Crystal & Symmetry & System & measured & Method & Remark & Formation energy [eV atom⁻¹] \\
\hline
HfSnS$_4$ & Pc & - & - & MACE-MPA-0 (machine-learned potential) & - & -0.83 \\
In$_5$GaAsSb$_5$ & Cm & - & - & LAK & doubtful: it includes the strain energy of another functional's geometry & -0.30 \\
InGa$_2$Al$_4$PAs$_6$ & Cm & - & - & MACE-MPA-0 (machine-learned potential) & - & -0.41 \\
PtS$_2$ & Pnnm & - & PtS2 (P-3m1): formation enthalpy -109.16 kJ/mol, or -0.37714 eV/atom (298 K) & revPBE & - & -0.08 \\
CoPt$_2$NiSi$_2$ & R3m & - & - & MACE-MPA-0 (machine-learned potential) & - & -0.49 \\
AlInS$_3$ & R3c & - & - & revPBE & doubtful: it includes the strain energy of another functional's geometry & -0.66 \\
MoW$_2$O$_9$ & P$\bar{3}$m1 & - & - & DFT (PBE) & doubtful: it includes the strain energy of another functional's geometry & -2.02 \\
S1 Se1 Te4 Y4 & Imm2, no. 44 & - & - & PET-OMat-S (machine-learned potential) & - & -1.45 \\
GaAl$_2$ & C2/m & - & - & rSCAN & doubtful: it includes the strain energy of another functional's geometry & 0.06 \\
In4PSb2As & Pm & - & - & DFT (PBE) & - & -0.16 \\
beta-Ge$_3$N$_4$ & - & - & Ge3N4 (phase not stated): formation enthalpy -68.2 kJ/mol (298 K) & DFT (PBE) & - & -0.03 \\
GaIn$_2$B$_5$N$_8$ & Pm & - & - & DFT (PBEsol) & - & -0.44 \\
IrO$_2$ & P4$_2$/mnm & - & formation enthalpy -242.7 kJ/mol (298.15 K) & DFT (PBE) & - & -0.79 \\
SnSSe & P3m1 & sheet, thickness 1 layer & - & PET-OMAD-S+D3(BJ) (machine-learned potential) & - & -0.34 \\
ScAlAs2 & R-3m & - & - & DFT (PBEsol) & doubtful: it includes the strain energy of another functional's geometry & -0.77 \\
SnGeSe4 & P2/m & - & - & PET-OMat-S (machine-learned potential) & doubtful: it includes the strain energy of another functional's geometry & -0.20 \\
Cu$_2$ZnSnSeS$_3$ & P1 & - & - & PET-OMAD-S+D3(BJ) (machine-learned potential) & - & -0.48 \\
L12 TiPt$_3$ & - & - & - & DFT (r2SCAN) & - & -0.92 \\
Hf$_2$SnSiO$_8$ & P$\bar{1}$ & - & - & DFT (PBE) & - & -2.59 \\
Li$_5$Al$_4$ & P$\bar{3}$m1 & - & - & SevenNet-0 (machine-learned potential) & - & -0.18 \\
CoNiGeSi & Pmn2$_1$ & - & - & DFT (r2SCAN) & - & -0.31 \\
PtPdS4 & P2/m & sheet, 1 layer & - & rev-vdW-DF2 & - & -0.30 \\
AgBS$_2$ & I$\bar{4}$2d & - & - & DFT (PBE) & - & -0.24 \\
Ti$_2$MoAl & Fm$\bar{3}$m & - & - & DFT-LDA & doubtful: it includes the strain energy of another functional's geometry & -0.35 \\
In6Se5S & Cm & - & - & PBE+D3(BJ) & - & -0.50 \\
CsAuIBr$_2$ & Fmmm & - & - & SevenNet-l3i5 (machine-learned potential) & doubtful & -0.94 \\
monoclinic GaTe & - & sheet, thickness 1 layer & - & DFT-LDA & doubtful: it includes the strain energy of another functional's geometry & -0.25 \\
spinel ZnCr$_2$Se$_4$ & - & - & - & DFT (PBE) & - & -0.59 \\
tetragonal BaFe2As2 & I4/mmm & - & - & DFT (PBE) & doubtful: it includes the strain energy of another functional's geometry & -0.52 \\
Au$_9$Cd$_3$SnPb$_2$ & R3 & - & - & DFT-LDA & doubtful: it includes the strain energy of another functional's geometry & -0.09 \\
CdSiO3 & R32 & - & CdSiO3 (phase not stated): formation enthalpy -1189 kJ/mol (298 K) & r2SCAN+D3(BJ) & doubtful: it includes the strain energy of another functional's geometry & -2.06 \\
SnSiGe$_2$ & Cm & - & - & PET-OMAD-S (machine-learned potential) & - & 0.04 \\